Computed values

At the r2SCAN+SOC level, In₂AgAu₃Sn₃ [#156] shows a computed band gap of 0.00 eV. According to HSE06+D3(BJ), MoSeTe [#12] has a computed band gap of 0.00 eV. According to DFT-HSE06, FeCo₂Al₃ [#139] (ordering with I4/mmm symmetry, 56% of pairs unlike) has a computed band gap of 0.00 eV. According to DD-RSH-CAM, NaInAsH [#186] has a computed band gap of 1.77 eV. According to PBEsol+DMFT, CoPt₂AgAl₄ [#47] has a computed band gap of 0.00 eV. At the DFT-r2SCAN level, Ga₃Ge₂ [#166] shows a computed band gap of 0.00 eV. At the DFT-PBEsol level, SrPdAl2 [P21/m] (remark: doubtful: it relaxed to a cell whose proportions differ from the given one's by over 8%) shows a computed band gap of 0.00 eV. At the DFT-r2SCAN level, Hf3TiBi2As2 [P3m1] shows a computed band gap of 0.00 eV. According to DFT-PBEsol, Fe₂AgSe₂ [#139] (keeping the Fe₂TlSe₂ lattice) has a computed band gap of 0.00 eV. At the DFT-HSE06 level, SrMg4O5 [C2/m] (+1.5% biaxial strain in the (001) plane) shows a computed band gap of 5.00 eV. According to TASK, Sr2Ta2O7 [Cmc21] (+3% biaxial strain in the (001) plane) has a computed band gap of 3.82 eV. As measured, unstrained Sr2Ta2O7 (Cmcm) has a band gap of 4.6 eV (powder). According to DFT-HSE06, W₂Mo [#63] (+2.4% (001) biaxial strain) has a computed band gap of 0.00 eV. According to DFT-r2SCAN, Ti2FeIrCo2Al2 [P-4m2] (remark: doubtful) has a computed band gap of 0.00 eV. At the DFT-HSE06 level, CuGePS [#160] (+4.5% [0001]/[11̄00] shear strain) (remark: doubtful) shows a computed band gap of 0.61 eV. According to GW (G0W0@r2SCAN), NiAs-type BeSe (at p = 6 GPa) has a computed band gap of 1.00 eV. Experimentally, BeSe (F-43m) at ambient pressure has a band gap of 4.2 eV. According to mBEEF, SeO₂Br₂ [#123] has a computed band gap of 0.00 eV.